Computed values

Q: What does LDA give for a perovskite SrTiO3 supercell of 8 formula units with 1 Ti replaced by Ga and another 1 by Nb (minimum-energy configuration among those sampled, fully optimized, P1 symmetry, a ≤ b ≤ c in pseudocubic notation) (remark: the same calculation in r2SCAN+rVV10 missed its lab check; the cell is polar, so this may be a frozen ferroelectric's response; omits the quantum motion that keeps real SrTiO3 non-polar)?
A: The soft-mode share of the ionic permittivity along a is 0.17.

Task: estimate the r²SCAN+rVV10 result for a perovskite BaTiO3 supercell of 8 formula units with 1 Ba vacancy and 1 O vacancy (most favorable arrangement found, cell and ions relaxed, space group Cm (No. 8), referred to pseudo-cubic axes a ≤ b ≤ c) (remark: this method missed its lab check; the cell is polar, so this may be a frozen ferroelectric's response).
Answer: soft-mode share of the ionic permittivity along a 0.16 and soft-mode share of the ionic permittivity along b 0.16

Q: What does PBEsol give for RP-phase Sr3Ti2O7 (epitaxial (001) film at 0% misfit strain, I4/mmm symmetry, axes referred to the undistorted Ruddlesden-Popper cell, a ≤ b) (remark: the same calculation in r2SCAN+rVV10 missed its lab check; r2SCAN+rVV10 missed a lab check of how strain shifts anatase's soft mode)?
A: The soft-mode share of the ionic permittivity along a is 0.56 and the soft-mode share of the ionic permittivity along b is 0.56.

Q: What does r²SCAN+rVV10 give for perovskite (SrTiO3)_8 containing 1 substitutional C at Ti positions (stress-free, space group P1, pseudocubic axes a ≤ b ≤ c) (remark: this method missed its lab check; the cell is polar, so this may be a frozen ferroelectric's response; omits the quantum motion that keeps real SrTiO3 non-polar)?
A: The soft-mode share of the ionic permittivity along a is 0.20.

Q: What does LDA give for the perovskite polymorph of SrTiO3 ((110) film clamped to the lattice of SrVO3, space group Imma, pseudocubic axes a ≤ b) (remark: the same calculation in r2SCAN+rVV10 missed its lab check; functionals disagree on whether it's polar; r2SCAN+rVV10 missed a lab check of how strain shifts anatase's soft mode; omits the quantum motion that keeps real SrTiO3 non-polar)?
A: The soft-mode share of the ionic permittivity along a is 0.50 and the soft-mode share of the ionic permittivity along b is 0.50.